crystal, symmetry, method, electron work function [eV]
hexagonal V3Se4(21-30) surface, P63/m, PBEsol, 4.88
tetragonal MnAgS2(102) surface, I-42d, r2SCAN, 5.78